Simulation summary

When lone Zr in HfO2, 3.2 nm on 1.6 nm of SiO2 is calculated with HSE06 trap levels in a multiphonon trap-assisted tunnelling and Tsu-Esaki device model, the log10 of the gate leakage in A/cm² is -4.97.